hybrid DFT (HSE06) predicts that tetragonal LiZnBN2 [I-4m2, No. 119] has a calculated band gap of 3.26 eV. In the lab, PtS (tetragonal, B17, P42/mmc) shows an optical gap of 0.8 eV (polycrystal). hybrid DFT (HSE06) gives hexagonal PtS [P6_3mc, No. 186] a calculated band gap of 0.00 eV. hybrid DFT (HSE06) gives monoclinic Bi2YS4Cl [C2/m, No. 12] (1.5 GPa) a calculated band gap of 2.47 eV. GW (G0W0@r²SCAN) gives SnSi5 [Fmm2] a calculated band gap of 0.53 eV. hybrid DFT (HSE06) gives hexagonal Y2SnN [P6_3/mmc, No. 194] a calculated band gap of 0.00 eV. DFT (r2SCAN) predicts that NbCoCu4 [F-43m] has a calculated band gap of 0.00 eV. hybrid DFT (HSE06) gives rhombohedral CrP2Se6 [R3, No. 146] a calculated band gap of 0.00 eV. hybrid DFT (HSE06) gives monoclinic Y3Sc2SiTe5 [C2/m, No. 12] (ε_biax = +0.8% in the (010) plane) a calculated band gap of 0.00 eV. B3LYP predicts that LuScO3 [R3m] (on the lattice of GaScO3) has a calculated band gap of 5.07 eV. DFT (r2SCAN) predicts that tetragonal HgPbSe2 [P-4m2, No. 115] (at the lattice parameters of HgPbS2) has a calculated band gap of 0.25 eV. hybrid DFT (HSE06) predicts that rhombohedral Mg3CdZn3O7 [R3m, No. 160] (ε_biax = +2.4% in the (0001) plane) has a calculated band gap of 2.16 eV. DFT-PBEsol predicts that rhombohedral Pb2STe [R-3m, No. 166] (R-3m atomic arrangement with 38% mixed pairs) has a calculated band gap of 0.37 eV. GLLB-SC gives MgGa2HfO6 [R3] (-1.5% uniaxial strain along [0001]) a calculated band gap of 6.34 eV. r²SCAN+rVV10 predicts that trigonal HfZrTaS6 [P3m1, No. 156] (2 GPa) has a calculated band gap of 0.00 eV. hybrid DFT (HSE06) predicts that monoclinic NaLiMgZrSe4 [P2/m, No. 10] (-1% [100] uniaxial strain) has a calculated band gap of 1.30 eV. DFT (r2SCAN) gives tetragonal LaMnSiN [P4/nmm, No. 129] (-3.6% [001] uniaxial strain) a calculated band gap of 0.00 eV. hybrid DFT (HSE06) gives tetragonal Rb2TeCl4Br2 [I4/mmm, No. 139] (+1.6% [110] uniaxial strain) a calculated band gap of 2.99 eV. hybrid DFT (HSE06) gives triclinic Sr2Pb4O4BrCl3 [P1, No. 1] (-3% equibiaxial strain in (001), other strain components zero) a calculated band gap of 3.15 eV. rev-vdW-DF2 gives tetragonal CaScSb2 [I4/mmm, No. 139] (ε_biax = +2.4% in the (001) plane) a calculated band gap of 0.00 eV. HSE06+D3 predicts that monoclinic C10H8N2S2 [P2_1/c, No. 14] (6 GPa) has a calculated band gap of 3.08 eV. PBEsol+U predicts that orthorhombic Gd2B3C2 [Cmmm, No. 65] (-0.75% [001] uniaxial strain) has a calculated band gap of 0.00 eV. r²SCANh predicts that monoclinic TlAg2AuS2 [C2/c, No. 15] has a calculated band gap of 1.57 eV. revPBE0 gives Cs4IrS4 [C2/m] (+3% uniaxial strain along [100], other dimensions held) (remark: not the ground state) a calculated band gap of 1.66 eV. hybrid DFT (HSE06) predicts that orthorhombic Ti5C2N3 [Immm, No. 71] (ε_biax = +3% in the (001) plane) has a calculated band gap of 0.00 eV.